DFT results

bixbyite In2O3 (Ia-3), Ga on In's site next to interstitial O, charge +1, spin 1/2, on the In site with 6 O at a mean 2.19 Å, about C1 symmetry, nucleus: In with 6 O at 2.13 to 2.24 Å, 4.7 Å from the atom with the most spin; r2SCAN on HSE06 geometries (remark: the isotropic part lacks core polarization); isotropic part of the ¹¹⁵In hyperfine interaction: -15.9 MHz; ¹¹⁵In dipolar hyperfine coupling T (A∥ = A_iso + 2T): 1.53 MHz